DFT results

Task: estimate the ωB97X-D3(BJ) result for the gas-phase abstraction reaction of SiHCl₃ with CF₃ to give SiCl₃ and CHF₃.
Answer: C-H distance (new bond, second product) 1.10 angstrom, C-H Mayer BO (bond formed, product 2) 0.99 and Hirshfeld charge of the carbon atom in the second product 0.21 e

Task: estimate the PBE0-D3(BJ) result for gaseous cyclo[CH2CH2CH2CH2CH2].
Answer: C-H bond length 1.09 angstrom, shortest C-C bond length 1.520 angstrom and max. C-C bond length 1.54 angstrom

Task: estimate the ωB97X-D3(BJ) result for gaseous CHBrI2⁻ (doublet, anion of: bromodiiodomethane).
Answer: C–H distance 1.084 angstrom, C–Br distance 1.917 angstrom, center-to-ligand d_min(C–I) 2.109 angstrom, maximum centre-to-ligand C–I distance 2.770 angstrom, angle between the C–Br and C–H bonds 109 deg and smallest Br–C–I bond angle 113 deg

Q: What does ωB97X-D3(BJ) give for the gas-phase oxidative-addition reaction [Ir(acac)(CO)] + CH₄ → [IrH(acac)(CH₃)(CO)] (acac: acetylacetonate)?
A: The interatomic distance of the former C–H bond in the product is 2.52 angstrom, the C-H Mayer BO (cleaved bond, product) is 0.03, the new Ir–C bond length in the product is 2.06 angstrom, the product Mayer bond order for the newly created Ir–C bond is 1.00, the new Ir–H bond length in the product is 1.53 angstrom and the product Mayer bond order for the newly created Ir–H bond is 0.97.

Q: What does ωB97X-D3(BJ) give for the gas-phase abstraction Zn(C2H5)2 + CH3 → Zn(CH3CH)(C2H5) + CH4?
A: The C–H bond distance (reacting bond, first reactant) is 1.11 angstrom, the C-H Mayer BO (reacting bond, reactant 1) is 0.94, the Hirshfeld stockholder charge of the first reactant's zinc atom is 0.48 e and the Hirshfeld charge of the reaction-site C atom in the first reactant is -0.26 e.

Task: estimate the ωB97X-D3(BJ) result for the TS for the gas-phase reaction of SiCl₃(CH₂CH₂CH₃) with Si(O)(OSiH₃)₃ to give SiCl₃(CH₂CH₂CH₂) and Si(OH)(OSiH₃)₃ (doublet path; second reactant: a molecular model of a non-bridging oxygen, which is an Si-O radical; surface modeled: silica).
Answer: breaking C–H bond length 1.16 angstrom, Mayer bond order of the breaking C–H bond 0.81, incipient O–H bond distance 1.49 angstrom and BO_Mayer(O–H) of the forming bond 0.19

Q: What does ωB97X-D3(BJ) give for the gas-phase abstraction pathway from Zn(CH₃)₂ + H to Zn(CH₂)(CH₃) + H₂?
A: The C–H bond distance (reacting bond, first reactant) is 1.10 angstrom, the C-H Mayer BO (reacting bond, reactant 1) is 0.96, the Hirshfeld stockholder charge of the first reactant's zinc atom is 0.48 e and the Hirshfeld charge of the reaction-site C atom in the first reactant is -0.32 e.

Task: estimate the ωB97X-D3(BJ) result for the pre-reaction complex for the gas-phase abstraction reaction Al(CH₃)₂Cl + H → Al(CH₂)(CH₃)Cl + H₂ (doublet).
Answer: distance between the C and H atoms whose bond is broken in the reaction 1.09 angstrom, C–H Mayer BO (bond cleaved in the reaction) 0.95, internuclear distance R(H–H) of the bond created by the reaction 2.97 angstrom and Mayer bond index for the H-H bond formed by the reaction 0.00